{"formula": "monoclinic AgAuCl₄", "sg": "C2/c", "xc": "r²SCAN+rVV10", "Ag-projected ⟨ωph⟩ [cm^-1]": 62, "Au-projected ⟨ωph⟩ [cm^-1]": 115, "Cl-projected ⟨ωph⟩ [cm^-1]": 188}
{"formula": "MgAgAs-type LuPtSb", "xc": "r²SCAN", "average phonon frequency [cm^-1]": 119, "ΘD from the first moment of the phonon DOS [K]": 228, "largest gap in the phonon spectrum [cm^-1]": 0, "zero-point vibrational energy (ZPVE) [meV/atom]": 22.1, "specific isochoric heat capacity cv at T = 298 K [J/g·K]": 0.148}
{"formula": "triclinic AgB₂O₁₆S₄", "sg": "P1̄", "xc": "r²SCAN", "Ag-projected ⟨ωph⟩ [cm^-1]": 136, "B-projected ⟨ωph⟩ [cm^-1]": 814, "S-projected ⟨ωph⟩ [cm^-1]": 678, "O-projected ⟨ωph⟩ [cm^-1]": 542}
{"formula": "Ta3W(PO4)6", "sg": "R3", "xc": "r²SCAN+U", "Ta-projected ⟨ωph⟩ [cm^-1]": 190, "W-projected ⟨ωph⟩ [cm^-1]": 165, "P-projected ⟨ωph⟩ [cm^-1]": 657, "O-projected ⟨ωph⟩ [cm^-1]": 518}
{"formula": "skutterudite RhSb₃", "xc": "r²SCAN", "Rh-projected ⟨ωph⟩ [cm^-1]": 185, "Sb-projected ⟨ωph⟩ [cm^-1]": 139}
{"formula": "orthorhombic MnO₈Sb₂Sn", "sg": "Cmmm", "xc": "r²SCAN+U", "average phonon frequency [cm^-1]": 377, "ΘD from the first moment of the phonon DOS [K]": 724, "largest gap in the phonon spectrum [cm^-1]": 9, "zero-point vibrational energy (ZPVE) [meV/atom]": 70.2, "specific isochoric heat capacity cv at T = 298 K [J/g·K]": 0.410}
{"formula": "orthorhombic CaMnOSe", "sg": "Cmc2₁", "xc": "r²SCAN", "Ca-projected ⟨ωph⟩ [cm^-1]": 190, "Mn-projected ⟨ωph⟩ [cm^-1]": 176, "O-projected ⟨ωph⟩ [cm^-1]": 389, "Se-projected ⟨ωph⟩ [cm^-1]": 133}
{"formula": "monoclinic Cu₂FO₄P", "sg": "C2/c", "xc": "r²SCAN", "Cu-projected ⟨ωph⟩ [cm^-1]": 186, "P-projected ⟨ωph⟩ [cm^-1]": 635, "O-projected ⟨ωph⟩ [cm^-1]": 517, "F-projected ⟨ωph⟩ [cm^-1]": 271}
{"formula": "hexagonal FeGa₂Zr₆", "sg": "P6̄2m", "xc": "r²SCAN", "Zr-projected ⟨ωph⟩ [cm^-1]": 137, "Fe-projected ⟨ωph⟩ [cm^-1]": 165, "Ga-projected ⟨ωph⟩ [cm^-1]": 148}
{"formula": "Sr5Sn2As6", "sg": "Pbam", "xc": "r²SCAN+rVV10", "Sr-projected ⟨ωph⟩ [cm^-1]": 109, "Sn-projected ⟨ωph⟩ [cm^-1]": 132, "As-projected ⟨ωph⟩ [cm^-1]": 138}
{"formula": "hexagonal Rb₂Te₂", "sg": "P6̄2m", "xc": "r²SCAN+rVV10", "Rb-projected ⟨ωph⟩ [cm^-1]": 70, "Te-projected ⟨ωph⟩ [cm^-1]": 74}
{"formula": "tetragonal Ag₂HgS₄Si", "sg": "I4̄2m", "xc": "r²SCAN", "Ag-projected ⟨ωph⟩ [cm^-1]": 67, "Hg-projected ⟨ωph⟩ [cm^-1]": 53, "Si-projected ⟨ωph⟩ [cm^-1]": 374, "S-projected ⟨ωph⟩ [cm^-1]": 255}